Within transition-state theory on optB88-vdW//r2SCAN+rVV10, tris(cyclopentadienyl)lanthanum adsorbed on a full inhibitor layer of aniline (bound by aniline → C6H6N* + ½ H2; 4.5 per nm²), less one molecule per cell, on pristine TiN(100) (1.78 nm² of surface per supercell) (remark: not checked against measurements; with estimated vibrations) is found to have an Ea(molecular desorption, 250 °C) in the Arrhenius rate law of 1.10 eV, a common logarithm of k_des in s⁻¹ for the molecularly adsorbed species leaving intact at 150 °C of 4.4, a common logarithm of k_des in s⁻¹ for the molecularly adsorbed species leaving intact at 250 °C of 7.0 and a common logarithm of k_des in s⁻¹ for the molecularly adsorbed species leaving intact at 350 °C of 8.6.

Within transition-state theory on ωB97M-V//r2SCAN+rVV10, the reaction Ru(tmm)(CO)3 → Ru(tmm)(CO)2* + CO (Ru(tmm)(CO)3 = tricarbonyl(trimethylenemethane)ruthenium) at a full inhibitor layer of phenylphosphonic acid (bound by PhPO3H2 + OH* → PC6H6O3* + H2O; 3.4 per nm²) on amorphous SiO2 with 4.1 OH per nm² (1.45 nm² cell, gas at 10 Pa) (remark: not checked against measurements; from a constrained structure, not a true saddle; one patch of a glass that a learned potential made; the slab has a lower form; with estimated vibrations) is found to have a log10 of the surface reaction rate constant relative to the adsorbed state, k in s⁻¹, T = 250 °C of -43.2.

The reaction O-[C3H9Si]* + MoO2Cl2 → O-MoO2Cl* + [C3H9Si]Cl at a full inhibitor layer of (dimethylamino)trimethylsilane (bound by SiMe3(NMe2) + H* → SiC3H9* + C2H7N; 3.1 per nm²) on OH-terminated monoclinic HfO2(-111) (2.3 terminal and 2.3 bridging OH nm⁻²) (at a gas pressure of 10 Pa, in a 1.31 nm² simulation cell) was studied in transition-state theory on r2SCAN+rVV10 (remark: not checked against measurements; an unconfirmed saddle; with estimated vibrations), where its activation energy for reaction out of the adsorbed state from the Arrhenius equation at 400 °C equals 0.82 eV, its log10(A / s⁻¹) for the reaction from the adsorbed state at 400 °C equals 10.8, its log10 of the surface reaction rate constant relative to the adsorbed state, k in s⁻¹, T = 400 °C equals 4.7, its log10 of the reverse rate constant in s⁻¹ at 400 °C equals 0.7 and its log10 of the fraction of impinging molecules that react at 400 °C equals -9.9.

The reaction O-[C5H10F3Si]* + MoO2Cl2 → O-MoOCl2(O[C5H10F3Si])* at a full inhibitor layer of (dimethylamino)dimethyl(3,3,3-trifluoropropyl)silane (bound by SiMe2(C2H4CF3)(NMe2) + H* → SiC5H10F3* + C2H7N; 1.8 per nm²) on OH-terminated amorphous Al2O3 (7.2 OH nm⁻²) (at a gas pressure of 10 Pa, in a 1.11 nm² simulation cell) was studied in transition-state theory on optB88-vdW//r2SCAN+rVV10 (remark: not checked against measurements; one patch of a glass that a learned potential made; the product can fall back, so it assumes a further step that takes 1 s; the slab has a lower form; with estimated vibrations), where its log10 of the net rate per site in s⁻¹ at 250 °C, for this reaction in the absence of competing ones equals -9.6, its log10 of the net rate per site in s⁻¹ at 400 °C, for this reaction in the absence of competing ones equals -10.8 and its log10 of the net rate per site in s⁻¹ at 550 °C, for this reaction in the absence of competing ones equals -11.6.

Within rev-vdW-DF2//r2SCAN+rVV10, the reaction [C4H7O]* + MoCl5 → Cl* + [C4H7O]MoCl4* at a full inhibitor layer of butanal (bound by butanal → C4H7O* + ½ H2; 5.4 per nm²) on Pt(111) (clean surface) (1.67 nm² of surface per supercell) (remark: not checked against measurements; the reference layer relaxed to a lower form) is found to have a reaction energy before product desorption, relative to the separated reactants of 1.09 eV.

Within r2SCAN+rVV10, the reaction MoF6 → MoF5* + F* (opening one of the surface's Si-Ge bonds) on H-terminated Si0.5Ge0.5(100)-(2×1) (one H per dimer atom) (1.22 nm² of surface per supercell) (remark: not checked against measurements; one random arrangement of the alloy) is found to have a reaction energy before product desorption, relative to the separated reactants of -0.55 eV.

Tricarbonyl(trimethylenemethane)ruthenium adsorbed on Cu(110) (clean surface) (1.08 nm² of surface per supercell) was studied in RPBE//r2SCAN+rVV10 (remark: not checked against measurements; the adsorbed molecule has a nearly broken bond), where its molecular adsorption energy (negative if bound) equals -0.08 eV.

Tetrakis(dimethylamido)hafnium adsorbed on a full inhibitor layer of pentanenitrile (bound by BuCN → C5H8N* + ½ H2; 2.5 per nm²), less one molecule per cell, on Ru(0001) (clean surface) (at a gas pressure of 10 Pa, in a 1.57 nm² simulation cell) was studied in transition-state theory on rev-vdW-DF2//r2SCAN+rVV10 (remark: not checked against measurements; with estimated vibrations), where its log10 θeq of the intact molecule at 250 °C, neglecting reactions equals -3.3.

Within r2SCAN+rVV10, the reaction C4H9S* → C4H9* + S* at a full inhibitor layer of butanethiol (bound by BuSH → C4H9S* + H*; 5.1 per nm²) on clean C54-TiSi2(001) (1.57 nm² of surface per supercell) (remark: this method missed its lab check on layers' densities and losses; the slab has a lower form) is found to have an activation barrier of 0.97 eV.

The reaction Mo(CO)6 → Mo(CO)5* + CO* at a full inhibitor layer of ethanethiol (bound by EtSH → C2H5S* + ½ H2; 6.1 per nm²), less one molecule per cell, on W(110) (clean surface) (at a gas pressure of 10 Pa, in a 1.48 nm² simulation cell) was studied in transition-state theory on r2SCAN+rVV10 (remark: not checked against measurements; from a constrained structure, not a true saddle; other bonds change too; the inhibitors move aside, over an unknown barrier; the top is only an upper limit; the top may be a constrained point on the way into the layer; with estimated vibrations), where its log10(A / s⁻¹) for the reaction from the adsorbed state at 250 °C equals 10.4.

The reaction Ir(MeCp)(chd) → Ir(MeCp)* + chd (Ir(MeCp)(chd) = (1,3-cyclohexadiene)(methylcyclopentadienyl)iridium) on amorphous Si3N4 with surface densities of 4.3 NH2 and 4.3 NH per nm² (at a gas pressure of 10 Pa, in a 1.16 nm² simulation cell) was studied in transition-state theory on r2SCAN+rVV10 (remark: this method missed its lab check on sticking probabilities; a higher saddle may lie on the way; a lower path may exist; its edge-sharing tetrahedra may be unusually reactive; one patch of a glass that a learned potential made; the saddle covers only part of the step; the slab has a lower form; with estimated vibrations), where its log10(A / s⁻¹) for the reaction from the adsorbed state at 250 °C equals 12.0 and its log10 of the surface reaction rate constant relative to the adsorbed state, k in s⁻¹, T = 250 °C equals -18.0.

The reaction Co(C5H5)* + H2 → CoH(C5H5)* + H* (with that H on an atom that held the fragment) on Cu2O(100) with 5.6 bridging OH per nm² (a model of copper's native oxide), carrying the product of O-H* + CoCp2 → O-Co(C5H5)* + CpH (1.43 nm² of surface per supercell) was studied in HSE06-D3(BJ)//r2SCAN+rVV10 (remark: not checked against measurements; a spin crossing wasn't calculated; the precursor's own reaction is doubtful), where its ΔETS (vs. separated reactants) equals 0.78 eV.

Within transition-state theory on optB88-vdW//r2SCAN+rVV10, the reaction [C2H5O]* + MoCl5 → Cl* + [C2H5O]MoCl4 at a full inhibitor layer of ethanol (bound by EtOH + OH* → C2H5O* + H2O; 3.4 per nm²), less one molecule per cell, on amorphous WO3 with an OH density of 4.1 nm⁻², as a model of native W oxide (at a gas pressure of 10 Pa, in a 1.46 nm² simulation cell) (remark: not checked against measurements; a higher saddle may lie on the way; a lower path may exist; an unconfirmed saddle; one patch of a glass that a learned potential made; with estimated vibrations) is found to have a log10 of the surface reaction rate constant relative to the adsorbed state, k in s⁻¹, T = 400 °C of -0.2.

H2 adsorbed on Si(100)-(2×1), with one H on each dimer atom, carrying the product of Ru(dmbd)(CO)3 → Ru(dmbd)(CO)2* + CO (at a gas pressure of 10 Pa, in a 1.18 nm² simulation cell) was studied in transition-state theory on optB88-vdW//r2SCAN+rVV10 (remark: not checked against measurements), where its log10 θeq of the intact molecule at 250 °C, neglecting reactions equals -7.3.

Within r2SCAN+rVV10, the reaction MoCl4* + H2 → MoHCl3* + HCl on disordered RuO2 layer on Ru(0001), with 3.8 OH per nm² (a model of ruthenium's native oxide), carrying the product of MoCl5 → MoCl4* + Cl* (1.57 nm² of surface per supercell) (remark: not checked against measurements; one patch of a glass that a learned potential made; the precursor's own reaction is doubtful) is found to have a reaction energy before product desorption, relative to the separated reactants of 0.76 eV, an E(separated products) − E(separated reactants) of 1.53 eV and a desorption energy of the gaseous by-product of 0.77 eV.

H2 adsorbed on hydroxylated monoclinic ZrO2(-111), with 4.5 bridging OH per nm², carrying the product of O-H* + Ru(cymene)(chd) → O-Ru(cymene)(chd·H)* (1.33 nm² of surface per supercell) was studied in rev-vdW-DF2//r2SCAN+rVV10 (remark: not checked against measurements), where its molecular adsorption energy (negative if bound) equals -0.08 eV.

Within transition-state theory on r2SCAN+rVV10, the reaction MoOCl4* + H2 → MoHCl4(OH)* on amorphous MoO3 with 4.1 OH per nm² (a model of molybdenum's native oxide), carrying the product of O-H* + MoCl5 → O-MoCl4* + HCl (with that O pulled off the surface) (at a gas pressure of 10 Pa, in a 1.46 nm² simulation cell) (remark: not checked against measurements; from a constrained structure, not a true saddle; one patch of a glass that a learned potential made; the precursor's own reaction is doubtful; the product can fall back, so it assumes a further step that takes 1 s; with estimated vibrations) is found to have a log10 of the net rate per site in s⁻¹ at 150 °C, for this reaction in the absence of competing ones of -21.7, a log10 of the net rate per site in s⁻¹ at 250 °C, for this reaction in the absence of competing ones of -18.8, a log10 of the net rate per site in s⁻¹ at 350 °C, for this reaction in the absence of competing ones of -17.4 and a log10 of the net rate per site in s⁻¹ at 450 °C, for this reaction in the absence of competing ones of -16.4.

Within rev-vdW-DF2//r2SCAN+rVV10, the reaction Ru(acac)2* + H2 → RuH(acac)* + Hacac on AlN(0001), with NH2 on three in four of the top Al atoms and NH3 on the rest, carrying the product of N-H* + Ru(acac)3 → N-Ru(acac)2* + Hacac (1.00 nm² of surface per supercell) (remark: not checked against measurements; a lower path may exist; the polar slab has an unscreened field; the precursor's own reaction is doubtful) is found to have an activation barrier relative to the adsorbed state of 1.02 eV and a ΔETS (vs. separated reactants) of 0.92 eV.

Within transition-state theory on optB88-vdW//r2SCAN+rVV10, bis(tert-butylimido)bis(dimethylamido)molybdenum adsorbed on Co(0001) (clean surface) (1.47 nm² of surface per supercell) (remark: not checked against measurements) is found to have an Ea(molecular desorption, 250 °C) in the Arrhenius rate law of 2.29 eV, a common logarithm of k_des in s⁻¹ for the molecularly adsorbed species leaving intact at 150 °C of -4.2, a common logarithm of k_des in s⁻¹ for the molecularly adsorbed species leaving intact at 250 °C of 1.1, a common logarithm of k_des in s⁻¹ for the molecularly adsorbed species leaving intact at 350 °C of 4.6 and a common logarithm of k_des in s⁻¹ for the molecularly adsorbed species leaving intact at 450 °C of 7.1.

HfCl4 adsorbed on a full inhibitor layer of (dimethylamino)trimethylsilane (bound by SiMe3(NMe2) → SiC3H9* + C2H6N*; 1.1 per nm²) on O-precovered Mo(110) (θ = 0.5 ML, threefold hollows, 2×1 structure) (1.82 nm² of surface per supercell) was studied in transition-state theory on r2SCAN+rVV10 (remark: not checked against measurements; with estimated vibrations), where its Ea(molecular desorption, 250 °C) in the Arrhenius rate law equals 1.28 eV, its log10 of the desorption prefactor of the molecularly adsorbed species in s⁻¹ at 250 °C equals 17.4, its common logarithm of k_des in s⁻¹ for the molecularly adsorbed species leaving intact at 150 °C equals 2.0, its common logarithm of k_des in s⁻¹ for the molecularly adsorbed species leaving intact at 250 °C equals 5.0 and its common logarithm of k_des in s⁻¹ for the molecularly adsorbed species leaving intact at 350 °C equals 7.0.

The reaction [C6H5N]H* + Hf(NMe2)4 → [C6H5N]Hf(NMe2)3* + HNMe2 (Hf(NMe2)4 = tetrakis(dimethylamido)hafnium) at a full inhibitor layer of aniline (bound by aniline → C6H6N* + H*; 3.6 per nm²), less one molecule per cell, on adsorbate-free (111) surface of CoSi2 whose outermost trilayer is Si-Co-Si (at a gas pressure of 10 Pa, in a 1.10 nm² simulation cell) was studied in transition-state theory on optB88-vdW//r2SCAN+rVV10 (remark: not checked against measurements; an unconfirmed saddle; the true top may be higher; with estimated vibrations), where its log10 of the net rate per site in s⁻¹ at 150 °C, for this reaction in the absence of competing ones equals -3.7, its log10 of the net rate per site in s⁻¹ at 250 °C, for this reaction in the absence of competing ones equals -4.5 and its log10 of the net rate per site in s⁻¹ at 350 °C, for this reaction in the absence of competing ones equals -5.0.

Tetrakis(dimethylamido)hafnium adsorbed on a full inhibitor layer of bis(dimethylamino)dimethylsilane (bound by SiMe2(NMe2)2 → SiC4H12N* + C2H6N*; 1.3 per nm²), less one molecule per cell, on distorted bare cubic TaN(100) surface (1.54 nm² of surface per supercell) was studied in transition-state theory on rev-vdW-DF2//r2SCAN+rVV10 (remark: not checked against measurements; its electronic state is in doubt; the ideal slab's distortion is peculiar to this cell; with estimated vibrations), where its Ea(molecular desorption, 250 °C) in the Arrhenius rate law equals 3.00 eV, its common logarithm of k_des in s⁻¹ for the molecularly adsorbed species leaving intact at 150 °C equals -10.1, its common logarithm of k_des in s⁻¹ for the molecularly adsorbed species leaving intact at 250 °C equals -3.3 and its common logarithm of k_des in s⁻¹ for the molecularly adsorbed species leaving intact at 350 °C equals 1.4.